| formula | system | theory | remark | result |
|---|---|---|---|---|
| V_O + N near the interface of a-HfO₂ on a-In₃GaZn₂O₈ | in the amorphous In₃GaZn₂O₈, 6.4 Å away from interface 1 | r²SCAN | one site in one model; a metastable level in HSE06; the glass itself may hold the carrier; includes a wider rearrangement of the stack; the same calculation in HSE06 missed its lab check | +1/0 trap level above the valence band edge of amorphous In₃GaZn₂O₈ 0.34 eV |
| V_O + N near the interface of a-Al₂O₃ on a-In₃GaZn₂O₈ | in the amorphous In₃GaZn₂O₈, 6.7 Å away from interface 2 | HISS | one site in one model; a metastable level in HSE06; the glass itself may hold the carrier; includes a wider rearrangement of the stack; the same calculation in HSE06 missed its lab check | +2/+1 trap level above the valence band edge of amorphous In₃GaZn₂O₈ 2.23 eV |